r2SCAN predicts that La3Cu3Au2 (space group #63) has a computed electronic band gap of 0.00 eV.
r2SCAN predicts that Y2CuZn3Ga4 (space group P-4m2) has a bulk resistivity times mean free path along the axis where the product is largest of 17.1 ×10⁻¹⁶ Ω m².
r²SCAN+rVV10 predicts that NaBrO2·3H2O (space group #2) has a number of 1s electrons per hydrogen atom in filled states of 0.4, an occupied H 1s band centre relative to the VBM of -7.51 eV, a number of 4p electrons per bromine atom in filled states of 3.6, an occupied Br 4p band centre relative to the VBM of -4.80 eV, a number of 2p electrons per oxygen atom in filled states of 4.9 and an occupied O 2p band centre relative to the VBM of -3.86 eV.
r²SCAN+rVV10 predicts that Cs2Mg3S4 (space group #72) has a V/N of 27.6 A^3/atom.